Calculated properties

Ta_W in free-standing monolayer 2H-WS$_{2}$ under 2% biaxial compressive strain; rev-vdW-DF2 (remark: depends on the cell's size; a carrier spreads over the cell; a lower bound, as the guest's own compounds aren't counted; not checked against measurements); E$_{f}$ (q = 0, W-rich, μ_Ta = μ(bcc Ta)): -0.28 eV; E$_{f}$ (q = 0, S-rich, μ_Ta = μ(bcc Ta)): -2.73 eV